Mg3PtGa3Ge2 (space group P-62m, hexagonal) was studied in PET-OMAD-S (machine-learned potential), where its volume equals 17.6 Å3/atom.